LaY3Zn3Ga in R3m, #160, R3m order with 25% unlike pairs | HSE (remark: doubtful: it includes the strain energy of another functional's geometry) | energy relative to the R3m order with 50% unlike pairs: -5.699 meV/atom